HSEsol predicts that gold on the copper site (Au(Cu)) (site 2 of 4) in ζ-Sn3Cu10 in P63/m (1 in 20) has a density of states within about 0.4 eV of the Fermi level of 0.178 states/eV per atom.
DFT-r2SCAN predicts that palladium on the rhodium site (Pd(Rh)) in Rh3Ti in Pm-3m (1 in 24) has a density of states within about 0.4 eV of the Fermi level of 0.818 states/eV per atom.